Simulation summary

HSE06 run on near-interface O vacancy with 2 N substituted for 2 O beside it, for amorphous La2O3 on amorphous SiO2, at a depth of 0.5 Å in amorphous La2O3 from interface 1 (remark: one site in one model; a metastable level; this method missed its lab check) finished: transition level above valence band of amorphous La2O3 (+1/0) = 0.90 eV